Compound & Symmetry & Method & Result \\
\hline
UPu2F8 & C2/m & r2SCAN+U & average Bader volume per U atom 19.6 Å3; average Bader volume per Pu atom 20.3 Å3; average Bader volume per F atom 15.7 Å3 \\
Pd$_2$RhZr$_3$ & No. 65 & r2SCAN & average Zr Bader charge 1.51 e; average Rh Bader charge -1.79 e; average Pd Bader charge -1.37 e \\
NbSiV$_2$ & No. 63 & r2SCAN & electric field gradient V$_{zz}$ at Nb 6.12 ×10²¹ V/m²; EFG asymmetry parameter η at the Nb site 0.63; Nb quadrupolar coupling magnitude 47.4 MHz; Nb NQR frequency ν$_{NQR}$ (highest line) 7.63 MHz; electric field gradient V$_{zz}$ at V -2.49 ×10²¹ V/m²; EFG asymmetry parameter η at the V site 0.51 \\
Cs$_2$HoSe$_4$Y & No. 10 & r2SCAN+rVV10 & average Cs Bader charge 0.77 e; average Ho Bader charge 1.91 e; average Y Bader charge 1.98 e; average Se Bader charge -1.36 e \\
P$_2$SbY$_3$ & No. 164 & r2SCAN & bulk modulus 80 GPa \\
rock-salt BiPu & - & r2SCAN+rVV10 & imaginary dielectric function ε$_2$ (interband only) at 3 eV 10; imaginary dielectric function ε$_2$ (interband only) at 5 eV 9.6 \\
CrNi$_2$Pt$_3$ & No. 65 & r2SCAN & (ρλ)_max (worst transport axis) 24.2 ×10⁻¹⁶ Ω m²; degree of spin polarization of the current 7 % \\
CoIr$_2$Ni$_5$ & No. 55 & r2SCAN & magnetic moment per atom 0.98 μB per atom \\